Computed values

HSE06 on r²SCAN geometries gives a Ga atom (bonded to 4 O at 1.82 to 1.84 Å) in amorphous 2:3:1 indium-gallium-zinc oxide (defect-free, melt-quenched sample 6) (remark: such values missed their lab check; a learned potential made the glass) a NQCC C_Q for Ga-71 of 19.5 MHz. HSE06 on r²SCAN geometries gives a Ga atom (bonded to 4 O at 1.78 to 1.95 Å) in amorphous InGaO_x (In/Ga = 1/5) (defect-free, melt-quenched sample 6) (remark: such values missed their lab check; a learned potential made the glass) a NQCC C_Q for Ga-71 of 22.1 MHz. HSE06 on r²SCAN geometries gives a Ga atom (bonded to 4 O; 3.21 Å from the defect) at an O vacancy (charge 0; the missing O was bonded to 1 Ga and 2 Zn; nearest metals Ga at 1.5 Å, Zn at 1.5 Å, Zn at 2.1 Å, Ga at 3.2 Å and Zn at 3.4 Å) in amorphous GaZnO_x (Ga/Zn = 1/2) (remark: such values missed their lab check; a learned potential made the glass; the sign means little, as η is near 1) a NQCC C_Q for Ga-71 of 19.5 MHz. HSE06 on r²SCAN geometries gives a Ga atom (bonded to 4 O; to 5 O without the defect; 3.70 Å from the defect) at interstitial H (charge +1; as a hydroxyl; nearest metals Ga at 2.4 Å, Ga at 2.5 Å, Zn at 2.5 Å, Ga at 2.6 Å and Ga at 3.4 Å) in amorphous Ga-Zn oxide (Ga:Zn = 2:1) (remark: such values missed their lab check; a learned potential made the glass; includes a lasting rearrangement of the glass) a NQCC C_Q for Ga-71 of 20.0 MHz. r2SCAN meta-GGA predicts that a Ga atom (bonded to 4 O; to 5 O without the defect; 2.75 Å from the defect) at interstitial H (charge -1; as a hydroxyl; nearest metals Ga at 2.5 Å, Zn at 2.6 Å, Zn at 2.7 Å, Ga at 2.7 Å and Ga at 3.6 Å) in amorphous GaZnO_x (Ga/Zn = 1/1) (remark: such values missed their lab check; a learned potential made the glass; metals trap two of the electrons; includes a lasting rearrangement of the glass) has a NQCC C_Q for Ga-71 of -4.6 MHz and an asymmetry η_Q of the quadrupole coupling tensor of 0.82. r2SCAN meta-GGA predicts that a Ga atom (bonded to 5 O at 1.82 to 2.18 Å) in amorphous-phase Ga₂O₃ (defect-free, melt-quenched sample 7) (remark: such values missed their lab check; a learned potential made the glass) has a NQCC C_Q for Ga-71 of -20.7 MHz and an asymmetry η_Q of the quadrupole coupling tensor of 0.62. HSE06 on r²SCAN geometries gives a Ga atom (bonded to 5 O; to 6 O without the defect; 3.57 Å from the defect) at interstitial H (charge -1; as H on metal; nearest metals In at 1.8 Å, In at 2.2 Å, In at 2.8 Å, Ga at 3.6 Å and In at 3.6 Å) in amorphous 3:1:1 indium-gallium-zinc oxide (remark: such values missed their lab check; a learned potential made the glass; the structure isn't a minimum in HSE06; usually not the lowest form at this charge; includes a lasting rearrangement of the glass) a NQCC C_Q for Ga-71 of -20.4 MHz. LAK on r²SCAN geometries gives a Ga atom (bonded to 4 O; 3.44 Å from the defect) at interstitial H (charge -1; as H on metal; nearest metals Zn at 1.6 Å, Zn at 1.8 Å, Ga at 2.5 Å, Zn at 3.1 Å and Zn at 3.3 Å) in amorphous 1:3:6 indium-gallium-zinc oxide (remark: such values missed their lab check; a learned potential made the glass; usually not the lowest form at this charge) a NQCC C_Q for Ga-71 of 15.6 MHz. LAK on r²SCAN geometries predicts that a Ga atom (bonded to 4 O; 3.54 Å from the defect) at an O vacancy (charge +2; the missing O was bonded to 2 In and 1 Zn; nearest metals In at 2.2 Å, In at 2.3 Å, Zn at 2.5 Å, Zn at 2.9 Å and Ga at 3.5 Å) in amorphous In-Ga-Zn oxide (In:Ga:Zn = 2:1:2) (remark: such values missed their lab check; a learned potential made the glass) has a NQCC C_Q for Ga-71 of 24.4 MHz. LAK on r²SCAN geometries predicts that a Ga atom (bonded to 4 O; 3.49 Å from the defect) at an O vacancy with two H 2.2 and 4.7 Å away (charge +2; as one H on metal and a hydroxyl; the missing O was bonded to 2 In, 1 Ga and 1 Zn; the metals nearest to the vacant site are Zn at 2.0 Å, Ga at 2.1 Å, In at 2.5 Å, In at 2.9 Å and Ga at 3.2 Å) in amorphous 1:2:1 indium-gallium-zinc oxide (remark: such values missed their lab check; a learned potential made the glass) has a NQCC C_Q for Ga-71 of 12.9 MHz. HSE06 on r²SCAN geometries predicts that a Ga atom (bonded to 5 O; 3.73 Å from the defect) at an O vacancy (charge +2; the missing O was bonded to 2 In and 1 Ga; nearest metals In at 1.6 Å, Ga at 2.6 Å, In at 2.6 Å, Ga at 3.1 Å and Ga at 3.6 Å) in amorphous InGaO_x (In/Ga = 1/2) (remark: such values missed their lab check; a learned potential made the glass; includes a lasting rearrangement of the glass) has a NQCC C_Q for Ga-71 of -9.8 MHz. LAK on r²SCAN geometries gives a Ga atom (bonded to 4 O; 3.22 Å from the defect) at interstitial H (charge +1; as a hydroxyl; nearest metals Ga at 2.4 Å, In at 2.5 Å, In at 2.8 Å, In at 2.9 Å and In at 3.0 Å) in amorphous 3:2:1 indium-gallium-zinc oxide (remark: such values missed their lab check; a learned potential made the glass) a NQCC C_Q for Ga-71 of 11.3 MHz. HSE06 on r²SCAN geometries predicts that a Ga atom (bonded to 4 O at 1.82 to 1.86 Å) (the 3rd highest in coupling of 3 such) in amorphous 1:3:2 indium-gallium-zinc oxide (defect-free, melt-quenched sample 8) (remark: such values missed their lab check; a learned potential made the glass) has a NQCC C_Q for Ga-71 of -9.1 MHz. LAK on r²SCAN geometries gives a Ga atom (neighbours O at 1.81, 1.87 and 1.87 Å; H at 1.56 Å; nearest metal Ga at 3.04 Å; 1.56 Å from the defect) at an O vacancy holding one H (charge -1; as H on metal; the missing O was bonded to 2 In and 2 Ga; nearest metals Ga at 1.8 Å, In at 2.3 Å, In at 2.6 Å, Ga at 3.4 Å and Ga at 3.5 Å) in amorphous InGaO_x (In/Ga = 3/1) (remark: such values missed their lab check; a learned potential made the glass; the structure isn't a minimum in HSE06; it may ionize in a larger cell; metals trap two of the electrons, and in HSE06 such forms are almost never as stable as charge +1; includes a lasting rearrangement of the glass) a NQCC C_Q for Ga-71 of 20.0 MHz and an asymmetry η_Q of the quadrupole coupling tensor of 0.69. HSE06 on r²SCAN geometries predicts that a Ga atom (neighbours O at 1.81, 1.85 and 1.85 Å; H at 1.62 Å; nearest metal Ga at 3.09 Å; 1.62 Å from the defect) at an O vacancy holding two H (charge 0; as two H on metals; the missing O was bonded to 3 Ga; nearest metals Ga at 1.8 Å, Ga at 2.1 Å, Ga at 2.2 Å, Ga at 3.1 Å and Zn at 3.4 Å) in amorphous GaZnO_x (Ga/Zn = 5/1) (remark: such values missed their lab check; a learned potential made the glass) has a NQCC C_Q for Ga-71 of -10.3 MHz and an asymmetry η_Q of the quadrupole coupling tensor of 0.74. HSE06 on r²SCAN geometries predicts that a Ga atom (bonded to 5 O; 3.30 Å from the defect) at an O vacancy (charge +2; the missing O was bonded to 1 In and 2 Ga; nearest metals Ga at 2.6 Å, In at 2.6 Å, Ga at 2.8 Å, Ga at 3.0 Å and Ga at 3.2 Å) in amorphous 1:4:1 indium-gallium-zinc oxide (remark: such values missed their lab check; a learned potential made the glass) has a NQCC C_Q for Ga-71 of 3.8 MHz. r2SCAN meta-GGA predicts that a Ga atom (bonded to 4 O at 1.85 to 1.89 Å) in amorphous InGaO_x (In/Ga = 1/1) (defect-free, melt-quenched sample 6) (remark: such values missed their lab check; a learned potential made the glass) has a NQCC C_Q for Ga-71 of -6.6 MHz and an asymmetry η_Q of the quadrupole coupling tensor of 0.26. LAK on r²SCAN geometries gives a Ga atom (bonded to 5 O; to 4 O without the defect; 3.46 Å from the defect) at an O vacancy holding one H (charge -1; as H on metal; the missing O was bonded to 4 Zn; nearest metals Zn at 1.8 Å, Zn at 1.9 Å, Zn at 2.1 Å, Zn at 2.1 Å and Ga at 3.5 Å) in amorphous 5:1:6 indium-gallium-zinc oxide (remark: such values missed their lab check; a learned potential made the glass; it may ionize in a larger cell; metals trap two of the electrons, and in HSE06 such forms are almost never as stable as charge +1) a NQCC C_Q for Ga-71 of -11.6 MHz. LAK on r²SCAN geometries gives a Ga atom (bonded to 5 O; 1.35 Å from the defect) at an O vacancy (charge +2; the missing O was bonded to 2 In and 1 Ga; nearest metals Ga at 1.3 Å, In at 2.4 Å, In at 2.5 Å, Zn at 2.9 Å and In at 3.3 Å) in amorphous 10:1:1 indium-gallium-zinc oxide (remark: such values missed their lab check; a learned potential made the glass; includes a lasting rearrangement of the glass) a NQCC C_Q for Ga-71 of -19.7 MHz. r2SCAN meta-GGA predicts that a Ga atom (bonded to 4 O; 2.96 Å from the defect) at an O vacancy holding two H (charge 0; as two H on metals; the missing O was bonded to 2 In and 2 Ga; nearest metals Ga at 2.0 Å, Ga at 2.0 Å, In at 2.6 Å, In at 2.6 Å and Ga at 3.5 Å) in amorphous InGaO_x (In/Ga = 2/1) (remark: such values missed their lab check; a learned potential made the glass) has a NQCC C_Q for Ga-71 of 23.1 MHz and an asymmetry η_Q of the quadrupole coupling tensor of 0.52. r2SCAN meta-GGA predicts that a Ga atom (bonded to 4 O at 1.83 to 1.89 Å) in amorphous 2:1:3 indium-gallium-zinc oxide (defect-free, melt-quenched sample 6) (remark: such values missed their lab check; a learned potential made the glass) has a NQCC C_Q for Ga-71 of 15.8 MHz and an asymmetry η_Q of the quadrupole coupling tensor of 0.60. HSE06 on r²SCAN geometries predicts that a Ga atom (bonded to 4 O; 3.70 Å from the defect) at an O vacancy with one H 2.6 Å away (charge -1; as H on metal; the missing O was bonded to 3 In; the metals nearest to the vacant site are In at 1.7 Å, In at 1.8 Å, In at 2.3 Å, In at 3.1 Å and Ga at 3.4 Å) in amorphous In-Ga-Zn oxide (In:Ga:Zn = 2:1:1) (remark: such values missed their lab check; a learned potential made the glass; it may ionize in a larger cell; metals trap two of the electrons, and in HSE06 such forms are almost never as stable as charge +1) has a NQCC C_Q for Ga-71 of 22.5 MHz. HSE06 on r²SCAN geometries gives a Ga atom (bonded to 5 O and 1 H; to 5 O without the defect; 1.85 Å from the defect) at interstitial H (charge -1; as H on metal; nearest metals Zn at 1.8 Å, Ga at 1.8 Å, Zn at 2.2 Å, Zn at 2.5 Å and Zn at 2.7 Å) in amorphous In-Ga-Zn oxide (In:Ga:Zn = 1:1:4) (remark: such values missed their lab check; a learned potential made the glass; usually not the lowest form at this charge) a NQCC C_Q for Ga-71 of -20.9 MHz. HSE06 on r²SCAN geometries predicts that a Ga atom (bonded to 4 O; 3.97 Å from the defect) at interstitial H (charge -1; as a hydroxyl; nearest metals Zn at 2.5 Å, Zn at 2.6 Å, Zn at 2.7 Å, Zn at 2.8 Å and Zn at 2.9 Å) in amorphous GaZnO_x (Ga/Zn = 1/5) (remark: such values missed their lab check; a learned potential made the glass; metals trap two of the electrons, and in HSE06 such forms are almost never as stable as charge +1; includes a lasting rearrangement of the glass) has a NQCC C_Q for Ga-71 of 21.1 MHz. LAK on r²SCAN geometries predicts that a Ga atom (bonded to 4 O; 2.38 Å from the defect) at interstitial H (charge +1; as a hydroxyl; nearest metals Zn at 2.4 Å, Ga at 2.4 Å, In at 2.4 Å, In at 2.5 Å and Zn at 2.6 Å) in amorphous In-Ga-Zn oxide (In:Ga:Zn = 5:1:3) (remark: such values missed their lab check; a learned potential made the glass) has a NQCC C_Q for Ga-71 of -7.9 MHz.